DFT results

formula  symmetry  system  method  remark  result
bare (0001)-oriented cobalt surface  -  surface Co atom (bonded to 9 Co, and to C and Ga of the adsorbate; 0.2 Å above the adsorbate-free surface's top heavy atom) beside intact adsorbed GaMe3, coverage 1.19 per nm²  r²SCAN on r²SCAN+rVV10 geometries  at best metastable, as a reacted form is lower  ground-state Bader charge of Co 0.08 e; final-state Bader charge of Co, including the core-hole charge -0.01 e; Co atomic spin moment (ground state) 1.77 Bohr magnetons; μ_spin(Co) with the core hole 0.48 Bohr magnetons
Co_i in amorphous La2Hf2O7  -  charge +2, mean over cells  r2SCAN meta-GGA  a learned potential made the glass  Q_Bader(Co) at the initial minimum of the migration path 1.24 e; net spin moment at the initial site of the migration path 3 Bohr magnetons; nearest-neighbour distance of Co in the initial state of migration 1.92 angstrom; strain energy of the glass in the initial state of migration 3.12 eV
tetragonal IrO2  P4_2/mnm, #136  diffusion of interstitial Co  r2SCAN meta-GGA  -  QTAIM charge of Co in the ground-state configuration 1.16 e; local magnetic moment on Co in the most stable configuration 2.17 Bohr magnetons; defect relaxation volume in the ground state 10.6 Å3; minimum Co-O distance in the ground state 1.92 angstrom; minimum Co-Ir distance in the ground state 2.49 angstrom
trigonal Ni2Al3  P-3m1, #164  Co substitutional on Al, the lowest of the inequivalent sites  r2SCAN meta-GGA  -  QTAIM atomic charge q(Co) 0.15 e; μ(Co) 1.99 Bohr magnetons; relaxation volume ΔV_rel -1.2 Å3; nearest Co–Ni separation 2.41 angstrom; nearest Co–Al separation 2.85 angstrom
CoSi2(111) (bare, Si-Co-Si termination)  -  surface Co atom (bonded to 7 Si, and to Cl of the adsorbate; 0.5 Å below the adsorbate-free surface's top heavy atom; one of 2 alike) beside intact adsorbed SnCl4, coverage 0.91 per nm²  r²SCAN on r²SCAN+rVV10 geometries  partly dissociated, with a bond stretched by over 18%; at best metastable, as a reacted form is lower  ground-state Bader charge of Co -0.81 e; final-state Bader charge of Co, including the core-hole charge -0.56 e